LAK on r2SCAN geometries gives Si<sub>3</sub>Ge (P-4m2) with a substitutional Al concentration of 1.9×10²⁰/cm³ (1.56% of Ge lattice sites) (ordered alloy, neutral dopants in a periodic supercell, undoped r2SCAN lattice parameters, without SOC) (remark: not checked against measurements) an energy of the conduction valley at 0.33 of the way from Γ to Z relative to the band edge (undoped host) of 0.156 eV and a change on doping in the energy of the conduction valley at 0.33 of the way from Γ to Z relative to the band edge of -0.005 eV.
r2SCAN gives In-doped Si<sub>3</sub>Ge (P-4m2, 1.5×10²¹ cm⁻³, 12.5% of Ge sites substituted) (ordered alloy, neutral dopants in a periodic supercell, undoped r2SCAN lattice parameters, without SOC) (remark: not checked against measurements) an energy of the conduction valley at 0.33 of the way from Γ to Z relative to the band edge (undoped host) of 0.189 eV and a change on doping in the energy of the conduction valley at 0.33 of the way from Γ to Z relative to the band edge of -0.005 eV.
HSE06 on r2SCAN geometries predicts that Si<sub>3</sub>Ge (P-4m2) doped with phosphorus to 1.5×10²¹ atoms/cm³ (occupying 12.5% of the Ge sites) (ordered alloy, neutral dopants in a periodic supercell, undoped r2SCAN lattice parameters, without SOC) (remark: not checked against measurements) has an energy of the conduction valley at 0.33 of the way from Γ to Z relative to the band edge (undoped host) of 0.180 eV and a change on doping in the energy of the conduction valley at 0.33 of the way from Γ to Z relative to the band edge of 0.060 eV.
LAK on r2SCAN geometries predicts that Ga-doped Si<sub>3</sub>Ge (P-4m2, 1.5×10²¹ cm⁻³, 4.17% of Si sites substituted) (ordered alloy, periodic array of neutral dopants, site beside 2 Si and 2 Ge, at the undoped r2SCAN lattice, site symmetry mm2, no spin-orbit coupling) (remark: not checked against measurements; another form is close in energy, and other methods may prefer it) has an energy of the conduction valley at 0.33 of the way from Γ to Z relative to the band edge (undoped host) of 0.156 eV and a change on doping in the energy of the conduction valley at 0.33 of the way from Γ to Z relative to the band edge of 0.003 eV.
r2SCAN gives Si<sub>3</sub>Ge (P-4m2) with a substitutional B concentration of 2.5×10²⁰/cm³ (0.694% of Si lattice sites) (ordered alloy, periodic array of neutral dopants, site beside 4 Si, at the undoped r2SCAN lattice, site symmetry -42m, no spin-orbit coupling) (remark: not checked against measurements; another form is close in energy, and other methods may prefer it) an energy of the conduction valley at 0.33 of the way from Γ to Z relative to the band edge (undoped host) of 0.189 eV and a change on doping in the energy of the conduction valley at 0.33 of the way from Γ to Z relative to the band edge of 0.011 eV.
HSE06 on r2SCAN geometries gives Si3Ge (P-4m2) with As on 3.12% of the Ge sites (3.8×10²⁰ cm⁻³) (ordered alloy, periodic array of neutral dopants, at the undoped r2SCAN lattice, no spin-orbit coupling) (remark: not checked against measurements) an energy of the conduction valley at 0.33 of the way from Γ to Z relative to the band edge (undoped host) of 0.180 eV and a change on doping in the energy of the conduction valley at 0.33 of the way from Γ to Z relative to the band edge of 0.056 eV.
r2SCAN predicts that Si<sub>3</sub>Ge (P-4m2) with a substitutional In concentration of 7.5×10²⁰/cm³ (6.25% of Ge lattice sites) (ordered alloy, neutral dopants in a periodic supercell, undoped r2SCAN lattice parameters, without SOC) (remark: not checked against measurements) has an energy of the conduction valley at 0.33 of the way from Γ to Z relative to the band edge (undoped host) of 0.189 eV and a change on doping in the energy of the conduction valley at 0.33 of the way from Γ to Z relative to the band edge of -0.008 eV.
TASK on r2SCAN geometries predicts that Si<sub>3</sub>Ge (P-4m2) with a substitutional Sn concentration of 2.5×10²⁰/cm³ (2.08% of Ge lattice sites) (ordered alloy, neutral dopants in a periodic supercell, undoped r2SCAN lattice parameters, without SOC) (remark: not checked against measurements) has an energy of the conduction valley at 0.33 of the way from Γ to Z relative to the band edge (undoped host) of 0.254 eV and a change on doping in the energy of the conduction valley at 0.33 of the way from Γ to Z relative to the band edge of 0.002 eV.
TASK on r2SCAN geometries gives Si<sub>3</sub>Ge (P-4m2) with a substitutional Sn concentration of 2.5×10²⁰/cm³ (0.694% of Si lattice sites) (ordered alloy, periodic array of neutral dopants, site beside 2 Si and 2 Ge, at the undoped r2SCAN lattice, site symmetry mm2, no spin-orbit coupling) (remark: not checked against measurements; another form is close in energy, and other methods may prefer it) an energy of the conduction valley at 0.33 of the way from Γ to Z relative to the band edge (undoped host) of 0.254 eV and a change on doping in the energy of the conduction valley at 0.33 of the way from Γ to Z relative to the band edge of -0.002 eV.
LAK on r2SCAN geometries gives Si3Ge (P-4m2) with B on 12.5% of the Ge sites (1.5×10²¹ cm⁻³) (ordered alloy, periodic array of neutral dopants, at the undoped r2SCAN lattice, no spin-orbit coupling) (remark: not checked against measurements) an energy of the conduction valley at 0.33 of the way from Γ to Z relative to the band edge (undoped host) of 0.156 eV and a change on doping in the energy of the conduction valley at 0.33 of the way from Γ to Z relative to the band edge of -0.019 eV.
LAK on r2SCAN geometries gives Si<sub>3</sub>Ge (P-4m2) with a substitutional Al concentration of 3.8×10²⁰/cm³ (1.04% of Si lattice sites) (ordered alloy, periodic array of neutral dopants, site beside 2 Si and 2 Ge, at the undoped r2SCAN lattice, site symmetry mm2, no spin-orbit coupling) (remark: not checked against measurements; another form is close in energy, and other methods may prefer it) an energy of the conduction valley at 0.33 of the way from Γ to Z relative to the band edge (undoped host) of 0.156 eV and a change on doping in the energy of the conduction valley at 0.33 of the way from Γ to Z relative to the band edge of 0.002 eV.
TASK on r2SCAN geometries predicts that C-doped Si<sub>3</sub>Ge (P-4m2, 1.5×10²¹ cm⁻³, 12.5% of Ge sites substituted) (ordered alloy, neutral dopants in a periodic supercell, undoped r2SCAN lattice parameters, without SOC) (remark: not checked against measurements) has an energy of the conduction valley at 0.33 of the way from Γ to Z relative to the band edge (undoped host) of 0.254 eV and a change on doping in the energy of the conduction valley at 0.33 of the way from Γ to Z relative to the band edge of -0.020 eV.
HSE06 on r2SCAN geometries predicts that Si3Ge (P-4m2) with B on 6.25% of the Ge sites (7.5×10²⁰ cm⁻³) (ordered alloy, periodic array of neutral dopants, at the undoped r2SCAN lattice, no spin-orbit coupling) (remark: not checked against measurements) has an energy of the conduction valley at 0.33 of the way from Γ to Z relative to the band edge (undoped host) of 0.179 eV and a change on doping in the energy of the conduction valley at 0.33 of the way from Γ to Z relative to the band edge of -0.024 eV.
HSE06 on r2SCAN geometries predicts that Si3Ge (P-4m2) with B on 2.08% of the Si sites (7.5×10²⁰ cm⁻³) (ordered alloy, periodic array of neutral dopants, site beside 4 Si, at the undoped r2SCAN lattice, site symmetry -42m, no spin-orbit coupling) (remark: not checked against measurements; another form is close in energy, and other methods may prefer it) has an energy of the conduction valley at 0.33 of the way from Γ to Z relative to the band edge (undoped host) of 0.179 eV and a change on doping in the energy of the conduction valley at 0.33 of the way from Γ to Z relative to the band edge of 0.035 eV.
r2SCAN gives Bi-doped Si<sub>3</sub>Ge (P-4m2, 1.5×10²¹ cm⁻³, 12.5% of Ge sites substituted) (ordered alloy, neutral dopants in a periodic supercell, undoped r2SCAN lattice parameters, without SOC) (remark: not checked against measurements) an energy of the conduction valley at 0.33 of the way from Γ to Z relative to the band edge (undoped host) of 0.189 eV and a change on doping in the energy of the conduction valley at 0.33 of the way from Γ to Z relative to the band edge of 0.202 eV.
r2SCAN gives Al-doped Si<sub>3</sub>Ge (P-4m2, 1.5×10²¹ cm⁻³, 4.17% of Si sites substituted) (ordered alloy, periodic array of neutral dopants, site beside 2 Si and 2 Ge, at the undoped r2SCAN lattice, site symmetry mm2, no spin-orbit coupling) (remark: not checked against measurements; another form is close in energy, and other methods may prefer it) an energy of the conduction valley at 0.33 of the way from Γ to Z relative to the band edge (undoped host) of 0.189 eV and a change on doping in the energy of the conduction valley at 0.33 of the way from Γ to Z relative to the band edge of 0.006 eV.
HSE06 on r2SCAN geometries predicts that As-doped Si<sub>3</sub>Ge (P-4m2, 1.5×10²¹ cm⁻³, 12.5% of Ge sites substituted) (ordered alloy, neutral dopants in a periodic supercell, undoped r2SCAN lattice parameters, without SOC) (remark: not checked against measurements) has an energy of the conduction valley at 0.33 of the way from Γ to Z relative to the band edge (undoped host) of 0.180 eV and a change on doping in the energy of the conduction valley at 0.33 of the way from Γ to Z relative to the band edge of 0.125 eV.
TASK on r2SCAN geometries gives Si3Ge (P-4m2) with C on 3.12% of the Ge sites (3.8×10²⁰ cm⁻³) (ordered alloy, periodic array of neutral dopants, at the undoped r2SCAN lattice, no spin-orbit coupling) (remark: not checked against measurements) an energy of the conduction valley at 0.33 of the way from Γ to Z relative to the band edge (undoped host) of 0.254 eV and a change on doping in the energy of the conduction valley at 0.33 of the way from Γ to Z relative to the band edge of -0.004 eV.
TASK on r2SCAN geometries predicts that Sb-doped Si<sub>3</sub>Ge (P-4m2, 1.5×10²¹ cm⁻³, 12.5% of Ge sites substituted) (ordered alloy, neutral dopants in a periodic supercell, undoped r2SCAN lattice parameters, without SOC) (remark: not checked against measurements) has an energy of the conduction valley at 0.33 of the way from Γ to Z relative to the band edge (undoped host) of 0.254 eV and a change on doping in the energy of the conduction valley at 0.33 of the way from Γ to Z relative to the band edge of 0.133 eV.
TASK on r2SCAN geometries predicts that Si<sub>3</sub>Ge (P-4m2) with a substitutional As concentration of 7.5×10²⁰/cm³ (2.08% of Si lattice sites) (ordered alloy, periodic array of neutral dopants, site beside 2 Si and 2 Ge, at the undoped r2SCAN lattice, site symmetry mm2, no spin-orbit coupling) (remark: not checked against measurements; another form is close in energy, and other methods may prefer it) has an energy of the conduction valley at 0.33 of the way from Γ to Z relative to the band edge (undoped host) of 0.254 eV and a change on doping in the energy of the conduction valley at 0.33 of the way from Γ to Z relative to the band edge of -0.017 eV.